cubic ordered Cd0.5Zn0.5Al2O4 (F-43m) / PBE0@PBE / calculated bandgap energy: 5.70 eV
monoclinic As1 F1 N1 Sb2 (C2/m), neutral F interstitial, calculated in a cell of 30 atoms / GGA-PBE / maximum displacement of a host atom from its unrelaxed position: 0.930 angstrom
zinc-blende GaP (F-43m), (110) surface, 9.6 Å film / HSE06@PBE / calculated bandgap energy: 1.59 eV; vs observed: bulk GaP (zincblende, F-43m): band gap = 2.3 eV (300 K)
rhombohedral ordered Sn0.5Ge0.25Si0.25(11-20) (R3m), film thickness: 4.3 Å, termination: H / HSE06 hybrid DFT / calculated bandgap energy: 2.48 eV
hexagonal Ag2O, neutral O vacancy defect, 27-site supercell, μ_O at the O-rich limit / DFT-LDA / defect formation energy: 0.11 eV
monoclinic Ni1 Pd1 Si2(001) (P21/m), film thickness 11.7 Å / GGA-PBE / density of states within about 0.2 eV of the Fermi energy: 0.434 states/eV per atom
trigonal Mn1 S2 Zn1(11-20) (P3m1), film thickness 3.8 Å / GGA-PBEsol (remark: not the ground state) / electron affinity χ: 4.38 eV
Hf4Ti3IrSi8 (Pm) / r2SCAN meta-GGA / mean Ti–neighbor distance (7 nearest neighbors): 2.634 angstrom
MgSn5O6 (Cm), sheet, 1 layer / DFT-LDA / calculated bandgap energy: 2.51 eV
In2AlP3 (Imm2), (010) surface, 6.1 Å film / GGA-PBEsol / γ_surf: 0.79 J m-2
As4 I3 P3, two-dimensional crystal / GGA-PBE (remark: doubtful) / electron affinity χ: 4.97 eV
GaSc3O6 (R-3), Pb substituting for Sc (site 1 of 2), 1 in 12 / r2SCAN meta-GGA / energy of substitution: 8.35 eV
monoclinic Li1 Nb1 O3 (C2/m), Co-on-Li substitution, 1 out of 6 / HSE06 hybrid DFT (remark: doubtful) / calculated largest gap near EF: 1.308 eV; vs observed: undoped Li1 Nb1 O3 (R3c): optical gap = 3.72 eV (single crystal, nominally pure, congruent composition (Li-deficient), optical transmission edge)
3R-MoS2 (R3m), two-dimensional crystal, 2-layer / PBE+rVV10L / calculated minimum direct band gap: 1.688 eV
trigonal ordered Ga0.5Al0.5N (P3m1), O-on-N substitution (site 3 of 6), 1 out of 24 / r2SCAN meta-GGA (remark: doubtful) / energy of substitution: -0.10 eV
orthorhombic ordered Sc0.6In0.2Al0.2N (Imm2) / HSE06 hybrid DFT / calculated bandgap energy: 1.96 eV